Simulation summary

formula, symmetry, case, functional, result
cubic BaCl2, Fm-3m, -0.75% uniaxial strain along [001], PET-MAD-S 1.6 (machine-learned potential), "energy relative to the unstrained cell 0.218 meV/atom; uniaxial stress, positive in tension -0.298 GPa"
PdPb2, I4/mcm, +0.5% (001) biaxial strain, PET-OMat-S (machine-learned potential), "energy relative to the unstrained cell 0.336 meV/atom; mean in-plane stress, positive in tension 0.421 GPa"
TlGaSSe, P3m1, "(0001) biaxial strain, ε∥ = +2.25%, ε⊥ = 0", PBE+D3(BJ), "energy relative to the unstrained cell 6.842 meV/atom; mean in-plane stress, positive in tension 1.883 GPa"
B20 CoSi, P213, "-3% biaxial strain in the (001) plane, other dimensions held", PW91, "energy relative to the unstrained cell 35.58 meV/atom; mean in-plane stress, positive in tension -18.32 GPa"
anti-CdCl2-type Cs2O, R-3m, +2.4% biaxial strain in the (0001) plane, r²SCAN, "energy relative to the unstrained cell 2.939 meV/atom; mean in-plane stress, positive in tension 0.554 GPa"
Zr4Al2SbP, Pm, -1.5% (001) biaxial strain, MACE-MPA-0 (machine-learned potential), "energy relative to the unstrained cell 5.244 meV/atom; mean in-plane stress, positive in tension -2.907 GPa"
MgZnSiGeO6, R3, +1% [0001] uniaxial strain, rigid-ion Morse (force field), "energy relative to the unstrained cell 0.901 meV/atom; uniaxial stress, positive in tension 3.050 GPa"
Pd4Se3S5, R3, "(0001) biaxial strain, ε∥ = +1.6%, ε⊥ = 0", PET-OMAD-S (machine-learned potential), "energy relative to the unstrained cell 5.668 meV/atom; mean in-plane stress, positive in tension 3.090 GPa"